AgIn31Te16Se32 (space group Cm) | r2SCAN+rVV10 | largest local moment: 0.25 μ_B | saturation magnetization: 0.00 T | energy change from FM to the most stable non-FM ordering: -6 meV per magnetic atom
Bi24NbSb7S48 (space group P1) | r2SCAN+rVV10 (remark: the magnetic order is undecided) | largest local moment: 1.11 μ_B | saturation magnetization: 0.01 T | energy change from FM to the most stable non-FM ordering: 0.0 meV per magnetic atom
LiEu2Zn (space group P4/mmm) | r2SCAN+rVV10 | largest local moment: 6.94 μ_B | saturation magnetization: 0.00 T | absolute DOS spin polarization at EF: 0.00 % | energy change from FM to the most stable non-FM ordering: -36 meV per magnetic atom
SnV6O12 (space group R-3) | DFT-r2SCAN (remark: the magnetic order is undecided) | largest local moment: 1.33 μ_B | saturation magnetization: 0.61 T | absolute DOS spin polarization at EF: 100 % | energy change from FM to the most stable non-FM ordering: 1 meV per magnetic atom